First-principles data

Within PBEsol + Landauer transport, asymmetric Σ75 boundary between bcc Mo grains with (3 -4 0) and (2 -11 10) boundary planes, misorientation 52.2°, with an interstitial N atom (MLIP stability rank 1/147 (rank 1 most stable), solute coverage 0.67 atoms/nm²) (remark: the same calculation in r2SCAN missed its lab check on pure metals' clean boundaries) is found to have a specific resistance added to the clean boundary's of 0.023 fΩ m², a specific resistance of 0.929 fΩ m², a mean electron reflection probability (incident from the (3 -4 0) grain) of 53.4 %, a mean electron reflection probability (incident from the (2 -11 10) grain) of 52.7 % and a Landauer conductance per area of 0.5708 ×10¹⁵ S/m². O at the Σ17 (410)[001] symmetric tilt grain boundary in fcc Cu (interstitial, 3.79 solute atoms per nm²) was studied in PBEsol + Landauer transport (remark: the same calculation in r2SCAN missed its lab check on pure metals' clean boundaries; may not be converged), where its specific resistance added to the clean boundary's equals 0.515 fΩ m², its specific resistance equals 0.643 fΩ m², its mean electron reflection probability equals 42.3 % and its Landauer conductance per area equals 0.6579 ×10¹⁵ S/m². Within PBEsol + Landauer transport, a CsCl-type RuAl bicrystal with Mo-for-Ru substitution at its Σ5 (310)[001] symmetric tilt boundary (boundary loaded with 1.18 solute atoms per nm²) (remark: the same calculation in r2SCAN missed its lab check on pure metals' clean boundaries; may not be converged) is found to have a specific resistance added to the clean boundary's of 0 fΩ m², a specific resistance of 2.25 fΩ m², a mean electron reflection probability of 74.7 % and a Landauer conductance per area of 0.3321 ×10¹⁵ S/m². B-doped Σ5 (310)[001] symmetric tilt grain boundary in fcc Ir (interstitial site, solute coverage 1.07 atoms/nm²) was studied in LAK + Landauer transport (remark: the same calculation in r2SCAN missed its lab check on pure metals' clean boundaries; may not be converged), where its specific resistance added to the clean boundary's equals -0.001 fΩ m², its specific resistance equals 0.819 fΩ m², its mean electron reflection probability equals 62.2 % and its Landauer conductance per area equals 0.7604 ×10¹⁵ S/m². Ti on the Al site at the Σ5 (310)[001] symmetric tilt grain boundary of L1_2 Al3Sc (boundary loaded with 0.95 solute atoms per nm²) was studied in PBEsol + Landauer transport (remark: the same calculation in r2SCAN missed its lab check on pure metals' clean boundaries; what a magnetic solute adds depends strongly on the functional; the functionals differ on the solute's moment; may not be converged; its magnetic state is unsure), where its specific resistance added to the clean boundary's equals 0.11 fΩ m², its specific resistance equals 1.87 fΩ m², its mean electron reflection probability equals 52.1 % and its Landauer conductance per area equals 0.2784 ×10¹⁵ S/m². a CsCl-type NiAl bicrystal with Co-for-Al substitution at its Σ5 (310)[001] symmetric tilt boundary (boundary loaded with 3.86 solute atoms per nm²) was studied in LDA + Landauer transport (remark: the same calculation in r2SCAN missed its lab check on pure metals' clean boundaries; the functionals differ widely on the added resistance; what a magnetic solute adds depends strongly on the functional; may not be converged), where its specific resistance added to the clean boundary's equals 0.128 fΩ m², its specific resistance equals 0.678 fΩ m², its mean electron reflection probability equals 40.6 % and its Landauer conductance per area equals 0.5987 ×10¹⁵ S/m². interstitial H at the (112)[1-10] symmetric tilt grain boundary in C11b MoSi2 (boundary loaded with 4.89 solute atoms per nm²) was studied in LAK + Landauer transport (remark: the same calculation in r2SCAN missed its lab check on pure metals' clean boundaries; the functionals differ widely on the added resistance; may not be converged; sensitive to the cell, as the crystal has few channels), where its specific resistance added to the clean boundary's equals -0.4 fΩ m², its specific resistance equals 16.0 fΩ m², its mean electron reflection probability equals 65.1 % and its Landauer conductance per area equals 0.04064 ×10¹⁵ S/m². Within r2SCAN + Landauer transport, the Al-decorated (20-21)[1-210] symmetric tilt grain boundary in hcp Ru (substitutional solute on the Ru site, 1.39 atoms nm⁻²) (remark: this method missed its lab check on pure metals' clean boundaries; may not be converged) is found to have a specific resistance added to the clean boundary's of 0.099 fΩ m², a specific resistance of 0.565 fΩ m², a mean electron reflection probability of 45.9 % and a Landauer conductance per area of 0.8123 ×10¹⁵ S/m².